r2SCAN+rVV10 run on chalcopyrite ZnSiSb2, 300 K finished: frequency below which phonons contribute 50% of κL = 35 cm⁻¹, frequency below which phonons contribute 90% of κL = 85 cm⁻¹
r2SCAN meta-GGA run on Al2O3 [C2/m], 600 K finished: cubic-to-harmonic force ratio in percent at classical thermal displacements = 17, four-phonon scattering as a percentage of all scattering of heat-carrying phonons = 16, coherences' conductivity κC as a percentage of total lattice thermal conductivity = 15
r2SCAN+rVV10 run on As2Te2S [R-3m] finished: average on-site force constant of As = 80 N/m, average on-site force constant of Te = 92 N/m, average on-site force constant of S = 59 N/m
r2SCAN+rVV10 and r2SCAN run on β-CuAlCl4 finished: maximum TSM electromechanical coupling k² = 3.8 %, largest thin-film piezoelectric coefficient e31,f = 0.16 C/m2, energy harvesting figure of merit in the optimum orientation = 0.63 GPa